* CaAsP (Pm): r2SCAN NN As–P separation 2.38 Å, NN Ca–P separation 2.99 Å, NN Ca–As separation 3.00 Å